First-principles data

Calculations on a missing Al atom in θ-Al2O3 (charge -2, spin 1/2, on the Al site with 4 O at a mean 1.77 Å, about Cs symmetry, nucleus: Al with 6 O at 1.80 to 2.09 Å, part of the defect, 6.34 Å from the atom with the most spin) with HSE06 yield a quadrupole coupling eQVzz/h of ²⁷Al of -12.1 MHz, a field-gradient asymmetry η of 0.53 and a net spin on the atom (in its Voronoi cell) of 0.000 electrons.